Calculated properties

LAK ΔSCF on r2SCAN geometries predicts that a Zn atom (neighbours O at 1.91, 1.99 and 2.03 Å; H at 1.69 Å; nearest metal In at 3.05 Å; 1.69 Å from the defect) at an O vacancy holding two H (charge +2; as one H on metal and a hydroxyl; the missing O was bonded to 1 In, 1 Ga and 2 Zn; nearest metals Ga at 1.8 Å, Zn at 2.1 Å, In at 2.3 Å, Zn at 2.5 Å and Zn at 3.3 Å) in amorphous phase of InGaZnO4 (270 K/ps quench) (remark: not checked against measurements; a learned potential made the glass; without the cell's charged background, about 0.2 eV higher per unit of positive charge) has a XPS chemical shift ΔE_b of the Zn 2p level relative to its mean in the defect-free film of 0.33 eV.

LAK ΔSCF on r2SCAN geometries gives a Zn atom (neighbours O at 1.89, 1.98 and 2.20 Å; H at 1.58 Å; nearest metal Zn at 2.56 Å; 1.58 Å from the defect) at an O vacancy holding two H (charge 0; as two H on metals; the missing O was bonded to 1 In and 3 Zn; nearest metals Zn at 2.0 Å, Zn at 2.1 Å, In at 2.4 Å, Zn at 2.6 Å and Zn at 2.6 Å) in amorphous ternary oxide containing indium and zinc in a mole ratio of 1 to 5 (remark: not checked against measurements; a learned potential made the glass) a XPS chemical shift ΔE_b of the Zn 2p level relative to its mean in the defect-free film of 0.28 eV.

PBEsol ΔSCF on r2SCAN geometries predicts that a Bi dopant on a Zn site (BiZn) in zinc(II) oxide (ZnO) (charge +3, atom: Zn with 3 O at 1.90 to 1.91 Å, 5.3 Å from the defect) (remark: such values missed their lab check, which had only other elements) has a Zn 2p core-electron binding energy shift (ΔCEBE) relative to the pristine lattice of 1.56 eV.

r2SCAN ΔSCF gives a Zn atom (neighbours O at 1.93, 1.93, 2.05 and 2.15 Å; nearest metal In at 3.10 Å) in amorphous InGaZnO_x (In/Ga/Zn molar ratio 3/1/2) (melt-quench model no. 3, without defects) (remark: not checked against measurements; a learned potential made the glass) a XPS chemical shift ΔE_b of the Zn 2p level relative to its mean in the defect-free film of 0.16 eV.

LAK ΔSCF on r2SCAN geometries gives a Zn atom (with a share of the trapped electrons; neighbours O at 1.98, 2.04 and 2.07 Å; nearest metal Zn at 2.60 Å; 1.79 Å from the defect) at an O vacancy (charge 0; the missing O was bonded to 1 In and 3 Zn; nearest metals Zn at 1.8 Å, Zn at 1.8 Å, Zn at 1.8 Å, In at 2.2 Å and Zn at 3.1 Å) in amorphous ternary oxide containing indium and zinc in a mole ratio of 1 to 3 (remark: not checked against measurements; a learned potential made the glass; includes a lasting rearrangement of the glass) a XPS chemical shift ΔE_b of the Zn 2p level relative to its mean in the defect-free film of 0.15 eV.

LAK ΔSCF on r2SCAN geometries predicts that a Zn atom (neighbours O at 1.96, 2.00, 2.07 and 2.16 Å; H at 1.72 Å; nearest metal Zn at 2.81 Å; 1.72 Å from the defect) at interstitial H (charge -1; as H on metal; nearest metals Zn at 1.7 Å, Zn at 1.8 Å, In at 2.1 Å, In at 3.1 Å and In at 3.3 Å) in amorphous InGaZnO_x (In/Ga/Zn molar ratio 2/1/1) (remark: not checked against measurements; a learned potential made the glass; usually not the lowest form at this charge; without the cell's charged background, about 0.2 eV higher per unit of positive charge) has a XPS chemical shift ΔE_b of the Zn 2p level relative to its mean in the defect-free film of -0.09 eV.

r2SCAN ΔSCF predicts that a Zn atom (neighbours O at 1.82, 1.84 and 2.23 Å; nearest metal Zn at 3.05 Å; 2.23 Å from the defect) at an O vacancy (charge +2; the missing O was bonded to 1 Ga and 3 Zn; nearest metals Ga at 2.1 Å, Zn at 2.2 Å, Zn at 2.4 Å, Zn at 3.1 Å and Zn at 3.1 Å) in amorphous Ga-Zn oxide (Ga:Zn = 1:2) (remark: not checked against measurements; a learned potential made the glass; without the cell's charged background, about 0.2 eV higher per unit of positive charge) has a XPS chemical shift ΔE_b of the Zn 2p level relative to its mean in the defect-free film of 1.09 eV.

r2SCAN ΔSCF predicts that a Zn atom (neighbours O at 2.01, 2.02, 2.06 and 2.23 Å; H at 1.78 Å; nearest metal In at 2.97 Å; 1.78 Å from the defect) at interstitial H (charge -1; as H on metal; nearest metals Zn at 1.8 Å, In at 1.9 Å, Ga at 2.7 Å, In at 3.2 Å and Ga at 3.2 Å) in amorphous InGaZnO_x (In/Ga/Zn molar ratio 1/3/2) (remark: not checked against measurements; a learned potential made the glass; usually not the lowest form at this charge; without the cell's charged background, about 0.2 eV higher per unit of positive charge) has a XPS chemical shift ΔE_b of the Zn 2p level relative to its mean in the defect-free film of -0.38 eV.